Calculated properties

* MgSi2C2 in R-3m: HSE theoretical least direct gap 3.20 eV
* Rb5Gd2Sc3O10 in #63: r2SCAN+rVV10 density 5.51 g/cm³, energy above competing phases 25 meV/atom, cohesive energy 5.64 eV/atom
* ordered Hg0.25Zn0.75O in #31: r²SCAN net magnetic moment 0.0 μB per atom
* K3Ca12Bi4Se3Br9 in #155, Na(Ca): r2SCAN, against HSE06's band edges defect's deepest level, from the nearer band edge 0.67 eV, defect's acceptor level, above the valence-band top 0.67 eV, defect's classical barrier to capture 0.20 eV, peak energy of the acceptor's emission 0.63 eV
* Ca3PbSe3S in #221: r2SCAN+rVV10 bulk modulus 55 GPa
* Zn19Sn(CN2)20 in #1, (111) surface plane: r²SCAN surface energy 0.4 J/m²
* Na5WSbSe8 in #30, (111) surface plane: r2SCAN+rVV10 surface energy 0.3 J/m²
* AgCuMgSiS4 in #82: HSE theoretical band gap 2.9 eV
* CeNi3 in #166: r2SCAN+rVV10 (remark: the magnetic order is undecided) largest atomic moment 0.16 μB, magnetisation 0.02 T, size of the spin polarisation at Fermi level 17 %, lead of parallel spins over the best other order 0.0 meV per magnetic atom
* Rh2TaVO8 in #44: HSE theoretical band gap 1.4 eV
* CsLi2NdAs2 in P-3m1, (0001) surface: band alignment in G0W0 (on r2SCAN's bands) (remark: 4f levels left out) ionisation energy by G0W0 1.86 eV, electron affinity by G0W0 at the most stable face 0.20 eV
* Hg2Cd in #160: vdW-DF-cx formation energy 0.0 eV per atom
* LiIr2Sn2Ge2 in #64: r²SCAN volume 17 Å³ per atom
* Mo31SiO47N in #1: r2SCAN+U shear modulus 63 GPa, Young's modulus 170 GPa
* FeCoP in #62, H(i): r²SCAN binding energy of one added H atom -1.06 eV, volume that one added H atom takes up 2.7 Å³, change of the cell's net moment with one H atom added -0.21 μB, net moment lost on adding one H atom 0.21 μB
* Li2BaTiSe4 in I-42m: r2SCAN+rVV10 volume 26 Å³ per atom
* Hf4Ti2TlPbB10 in P3m1: r²SCAN formation energy -0.9 eV per atom
* Ca4Ga6O12(O2) in #160: HSE theoretical least direct gap 4.49 eV, theoretical band gap with spin-orbit coupling 4.45 eV, density 3.55 g/cm³, energy above competing phases 26 meV/atom
* LiPt2Al in Fm-3m: r²SCAN density 13.27 g/cm³, energy above competing phases 18 meV/atom, cohesive energy 5.13 eV/atom, states at Fermi level 0.48 per eV per atom
* CaSc2O4 in #62: an estimate of Ce³⁺'s light (r2SCAN+U ΔSCF and a learned potential's force constants, scaled to measurement) estimated energy of Ce³⁺'s 5d-4f emission 2.26 eV
* Na7EuBe8GeO4(AsO4)7 in #5: r²SCAN formation energy -2.1 eV per atom
* Ni3Ga3Ge2 in #160: r²SCAN density 7.77 g/cm³, cohesive energy 4.07 eV/atom, states at Fermi level 0.268 per eV per atom
* Mg2C3 in #12: r²SCAN net magnetic moment 0.0 μB per atom
* V7Te10 in #2: r2SCAN+rVV10 net magnetic moment 0.9 μB per atom